Ti2CuAl in P4/mmm by r2SCAN => density of states at the Fermi level 0.53 per eV per atom
Mg2NbPt3 in P4/mmm by r2SCAN => intraband plasma frequency 5.89 eV, rms Fermi velocity ⟨v_F²⟩^(1/2) 7.29 ×10⁵ m/s, electrical resistivity times electron MFP 11.1 ×10⁻¹⁶ Ω m², minimum plasma frequency 5.80 eV, maximum plasma frequency 6.05 eV, figure of merit ρλ along the optimal transport axis 10.5 ×10⁻¹⁶ Ω m²
RbAuZrTe3 in P21/m by r²SCAN+rVV10 => average Rb Bader charge 0.78 e, average Au Bader charge -0.35 e, average Zr Bader charge 1.81 e, average Te Bader charge -0.75 e
RbTaTeO6 in P-31c by r2SCAN => V_zz(Rb) -4.35 ×10²¹ V/m², Rb-site field-gradient asymmetry parameter 0.00, abs(C_Q) for Rb 14.0 MHz, highest-frequency Rb NQR line 7.02 MHz, V_zz(Ta) 11.9 ×10²¹ V/m², Ta-site field-gradient asymmetry parameter 0.00